First-principles data

At the PBEsol + a wind-force scattering model level, the vacancy-mediated Al self-diffusion jump in niobium trialuminide [I4/mmm] (2.71 Å jump with fractional vector -0.5, 0.5, 0, from the 4d Al site to an equivalent one, D022 structure) (remark: the same calculation in r2SCAN missed its lab check; the scattering model may not suit this case; may be far off, as the crystal has few carriers; its sign is often wrong in transition metals) shows a K (= Z*w·ρ, j ∥ jump direction, negative along the electron flow) of -101 μΩ cm.
According to RPBE + a wind-force scattering model, the jump of one solute Ru atom into a neighboring Ir vacancy in Ir [Fm-3m] (2.72 Å jump with fractional vector 0, 0.5, 0.5) (remark: the same calculation in r2SCAN missed its lab check; not relaxed in its magnetic state; its sign is often wrong in transition metals) has a K (= Z*w·ρ, j ∥ jump direction, negative along the electron flow) of 46 μΩ cm.
According to RPBE + a wind-force scattering model, the exchange of a solute Ag atom with a neighboring Al vacancy in aluminium [Fm-3m] (2.83 Å jump with fractional vector 0, 0.5, 0.5) (remark: the same calculation in r2SCAN missed its lab check) has a K (= Z*w·ρ, j ∥ jump direction, negative along the electron flow) of -83 μΩ cm.
According to RPBE + a wind-force scattering model, the vacancy-mediated Al self-diffusion jump in Ni5Al3 [Cmmm] (3.28 Å jump with fractional vector 0, -0.44, 0, from the 4j Al site to an equivalent one, with the a axis shorter than b) (remark: the same calculation in r2SCAN missed its lab check; its sign is often wrong in transition metals) has a K (= Z*w·ρ, j ∥ jump direction, negative along the electron flow) of 103 μΩ cm.
According to LAK + a wind-force scattering model, the vacancy-mediated Ru self-diffusion jump in Ru2Al3 [I4/mmm] (3.08 Å jump with fractional vector 0, -1, 0) (remark: the same calculation in r2SCAN missed its lab check; its sign is often wrong in transition metals) has a K (= Z*w·ρ, j ∥ jump direction, negative along the electron flow) of -583 μΩ cm.
According to PBEsol + a wind-force scattering model, the jump of one host Au atom into a neighboring Au vacancy in AuAl [P21/m] (2.96 Å jump with fractional vector 0.38, -0.5, 0.04, from the 2e Au site whose nearest neighbor is Al at 2.61 Å to an equivalent one, cell with β = 92°) (remark: the same calculation in r2SCAN missed its lab check) has a K (= Z*w·ρ, j ∥ jump direction, negative along the electron flow) of -260 μΩ cm.
At the RPBE + a wind-force scattering model level, the vacancy-mediated Al self-diffusion jump in Al3Ir [P6_3/mmc] (2.76 Å jump with fractional vector 0.33, 0.67, -0.16, from the 4f Al site to an equivalent one) (remark: the same calculation in r2SCAN missed its lab check; the lattice has imaginary phonons in one or more functionals; the scattering model may not suit this case; its sign is often wrong in transition metals) shows a K (= Z*w·ρ, j ∥ jump direction, negative along the electron flow) of 155 μΩ cm.
At the PBEsol + a wind-force scattering model level, the vacancy-mediated Rh self-diffusion jump in Rh2Si [Pnma] (2.8 Å jump with fractional vector -0.18, -0.5, -0.23, from the 4c Rh site whose nearest neighbor is Si at 2.47 Å to the 4c Rh site whose nearest neighbor is Si at 2.39 Å) (remark: the same calculation in r2SCAN missed its lab check; its sign is often wrong in transition metals) shows a K (= Z*w·ρ, j ∥ jump direction, negative along the electron flow) of -59 μΩ cm.
According to RPBE + a wind-force scattering model, the jump of one solute Nb atom into a neighboring Cu vacancy in Cu [Fm-3m] (2.53 Å jump with fractional vector 0, 0.5, 0.5) (remark: the same calculation in r2SCAN missed its lab check; may depend on the cell's size) has a K (= Z*w·ρ, j ∥ jump direction, negative along the electron flow) of -715 μΩ cm.
At the LAK + a wind-force scattering model level, the vacancy-mediated W self-diffusion jump in pentatungsten trisilicide [I4/mcm] (3.02 Å jump with fractional vector 0.08, 0.28, -0.25, from the 16k W site to the 4b W site) (remark: the same calculation in r2SCAN missed its lab check; its sign is often wrong in transition metals) shows a K (= Z*w·ρ, j ∥ jump direction, negative along the electron flow) of -112 μΩ cm.
At the LAK + a wind-force scattering model level, the jump of one solute Pd atom into a neighboring Ru vacancy in Ru [P63/mmc] (2.64 Å jump with fractional vector 0.33, 0.67, 0.5) (remark: the same calculation in r2SCAN missed its lab check; the calculated sign isn't robust; its sign is often wrong in transition metals) shows a K (= Z*w·ρ, j ∥ jump direction, negative along the electron flow) of 11 μΩ cm.
At the PBEsol + a wind-force scattering model level, the jump of one host Ru atom into a neighboring Ru vacancy in Ru2Si [Pnma] (2.69 Å jump with fractional vector -0.5, 0, -0.08, from the 4c Ru site whose nearest neighbor is Si at 2.45 Å to an equivalent one) (remark: the same calculation in r2SCAN missed its lab check; its sign is often wrong in transition metals) shows a K (= Z*w·ρ, j ∥ jump direction, negative along the electron flow) of 371 μΩ cm.
At the LAK + a wind-force scattering model level, the vacancy-mediated Zr self-diffusion jump in ZrAl [Cmcm] (3.36 Å jump with fractional vector 0.5, -0.18, 0.5) (remark: the same calculation in r2SCAN missed its lab check; its sign is often wrong in transition metals) shows a K (= Z*w·ρ, j ∥ jump direction, negative along the electron flow) of 118 μΩ cm.